{"formula": "C6H17NO2P2", "sg": "P-1", "xc": "r2SCAN+rVV10", "CBM effective mass [m0]": 1.20}
{"formula": "Ca2LaSr8", "sg": "C2/m", "xc": "r2SCAN", "Sr 4d partial density of states at the Fermi level per eV per Sr atom": 0.70, "Ca 3d partial density of states at the Fermi level per eV per Ca atom": 0.56, "La 5d partial density of states at the Fermi level per eV per La atom": 1.25, "La 4f partial density of states at the Fermi level per eV per La atom": 0.055}
{"formula": "CaGaLa2N", "sg": "P4/mmm", "xc": "r2SCAN+rVV10", "density of electronic states at εF [per eV per atom]": 0.32}
{"formula": "FeIr2Ru", "sg": "Pmmm", "xc": "r2SCAN", "size of the spin moment per iron atom with spin-orbit interaction included [Bohr magnetons]": 3.06}
{"formula": "BiCaF6K", "sg": "P-6", "xc": "r2SCAN", "average partial charge on potassium by Bader partitioning [e]": 0.89, "average partial charge on calcium by Bader partitioning [e]": 1.71, "average partial charge on bismuth by Bader partitioning [e]": 2.26, "average partial charge on fluorine by Bader partitioning [e]": -0.81}
{"formula": "delafossite AlCuO2", "sg": "R-3m", "xc": "r2SCAN", "copper 3d occupation number per atom": 9.6, "Cu 3d-band center vs. VBM (occupied states) [eV]": -1.71, "aluminum 3p occupation number per atom": 0.7, "Al 3p-band center vs. VBM (occupied states) [eV]": -5.98, "oxygen 2p occupation number per atom": 5.2, "O 2p-band center vs. VBM (occupied states) [eV]": -5.15}
{"formula": "Al2CuGd3Mg3", "sg": "P-62m", "case": "155Gd Mössbauer parameters", "xc": "r2SCAN", "gadolinium isomer shift δIS (rel. to source in SmPd3 matrix) [mm/s]": 0.36, "Gd quadrupole interaction eQV_zz [mm/s]": -4.44, "gadolinium electric field gradient (Vzz) [×10²¹ V/m²]": -10.1}
{"formula": "As2CeLi3", "sg": "P-3m1", "xc": "r2SCAN", "net magnetic moment μ [μB/atom]": 0.00}